DFT results

Within HSE, Hf7ZrO16 in P1 is found to have a magnetization M of 0.00 μ_B/atom.

K2S in Fm-3m was studied in diffusion Monte Carlo on cohesion (with LDA's fixed nodes, against r²SCAN+rVV10), where its change in cohesive energy on going from DFT to diffusion QMC equals -0.08 eV/atom.

BaSrSiO4 in P21/m was studied in r²SCAN+rVV10, where its calculated density equals 4.85 g cm⁻³, its ΔE vs. competing phases equals 76 meV per atom and its cohesive energy equals 6.20 eV/atom.

Within GGA-PBEsol, a C14 TiZn2(20-23) slab in P63/mmc, no. 194 is found to have an E_surf of 1.92 J m-2.

Within r²SCAN+rVV10, a S6Sb3Y(001) slab in P21/m, no. 11 is found to have a valence band maximum below the vacuum level of 6.00 eV.

cesium superoxide in C2/m, no. 12 was studied in r²SCAN, where its bulk modulus B0 equals 20 GPa.

B3NbV in Cmcm, no. 63 was studied in r²SCAN, where its E_f equals -0.82 eV/atom.

Within r²SCAN+rVV10, SbSiTe3 in R-3, no. 148 is found to have a magnetization M of 0.00 μ_B/atom.

Within r²SCAN, Mg2S3Zn in Cc, no. 9 is found to have a bulk modulus B0 of 65 GPa.

The (21-31) surface of Zr2NiAl3 in R-3m was studied in r²SCAN, where its workfunction equals 3.85 eV.

The (102) surface of AgGaTe2 in I-42d was studied in r²SCAN+rVV10, where its E_surf equals 0.43 J m-2.

α-manganese molybdate in C2/m, no. 12 was studied in HSE, where its magnetization M equals 0.00 μ_B/atom.